Zr₃Se₂ (No. 139), at 3 GPa / r2SCAN+D3(BJ) / a-axis lattice constant: 3.602 Å / cell parameter along the c axis: 15.88 Å / theoretical density: 6.961 g/cm3 / mean NN distance: 2.730 Å / shortest bond length from Se to its first coordination sphere: 2.713 Å / maximum first-shell bond length around selenium: 2.796 Å